Calculated properties

2H-WTe2 (P63/mmc), at 4 GPa
functional: rev-vdW-DF2
median energy of the optical transitions: 3.269 eV

Mg$_{2}$ZnCdO$_{4}$ (P$\bar{1}$)
functional: DFT (PBEsol)
median energy of the optical transitions: 7.902 eV
energy relative to the C2/m order: 0.268 meV/atom

LaSeO (Cmce)
functional: DFT (PBEsol)
median energy of the optical transitions: 4.498 eV

Ca$_{4}$HfPtO$_{8}$ (P2/m), -3% (010) biaxial strain
functional: DFT (PBEsol)
median energy of the optical transitions: 7.539 eV
energy relative to the unstrained cell: 20.76 meV/atom
mean in-plane stress, positive in tension: -8.738 GPa

Mg2AlBiO6 (R3)
functional: DFT (PBEsol)
median energy of the optical transitions: 6.847 eV

RbAgSiCl$_{6}$ (P312)
functional: r2SCAN meta-GGA
median energy of the optical transitions: 9.936 eV

NiAs-type barium monoxide (P6$_{3}$/mmc), -0.8% (11$\bar{2}$0) biaxial strain
functional: DFT (PBEsol)
median energy of the optical transitions: 7.360 eV
energy relative to the unstrained cell: 1.183 meV/atom
mean in-plane stress, positive in tension: -1.062 GPa

post-perovskite MgGeO3 (Cmcm), -1% biaxial strain in the (100) plane
functional: r2SCAN meta-GGA
median energy of the optical transitions: 11.84 eV
energy relative to the unstrained cell: 3.117 meV/atom
mean in-plane stress, positive in tension: -5.021 GPa

Sc$_{2}$In$_{2}$Sb$_{3}$F$_{3}$ (C2)
functional: mTASK
median energy of the optical transitions: 2.569 eV

PbTiAs$_{2}$O$_{8}$ (C2/m)
functional: TASK
median energy of the optical transitions: 8.441 eV

Ga$_{4}$Al$_{4}$P$_{5}$As$_{3}$ (Pmm2), at a pressure of 8 GPa
functional: mBJ
median energy of the optical transitions: 5.388 eV

AuBiO$_{2}$ (P6$_{3}$/mmc)
functional: HSE06 hybrid DFT
median energy of the optical transitions: 6.631 eV

InAlCl$_{6}$ (C2), +1.5% [100] uniaxial strain
functional: rev-vdW-DF2
median energy of the optical transitions: 8.871 eV
energy relative to the unstrained cell: 0.551 meV/atom
uniaxial stress, positive in tension: 0.643 GPa

Ca$_{3}$In$_{2}$O$_{6}$ (I4/mmm), at a pressure of 6 GPa
functional: r2SCAN meta-GGA
median energy of the optical transitions: 8.143 eV

AsF$_{3}$ (arsenic(III) fluoride) (Ama2)
functional: r²SCAN+rVV10
median energy of the optical transitions: 10.03 eV

Sr2SH2 (P-3m1), +4.5% shear strain between [1-100] and [0001]
functional: r2SCAN meta-GGA
median energy of the optical transitions: 7.088 eV
energy relative to the unstrained cell: 4.463 meV/atom
shear stress: 1.500 GPa